At the PBEsol on HSE06 geometries level, Pt_Zn in wurtzite zinc monoxide (+1 charge state, S = 1/2, symmetry close to Cs) shows a total net spin on oxygen atoms of 0.43 electrons, a total net spin on platinum atoms of 0.46 electrons and a total net spin on zinc atoms of 0.12 electrons.
At the DD-PBE0 on HSE06 geometries level, O_i in α-quartz silicon(IV) oxide (P3221, no. 154) (defect charge +1, electron spin 1/2, point symmetry ~C1) shows a total net spin on oxygen atoms of 1.01 electrons and a total net spin on silicon atoms of -0.01 electrons.